Calculated properties

When NbTaYLaO8 (C2) is calculated with r²SCAN (remark: doubtful: it includes the strain energy of another functional's geometry), the energy of mixing from LaYTa2O8 and LaYNb2O8 in the C2 structure is 0.343 meV/atom.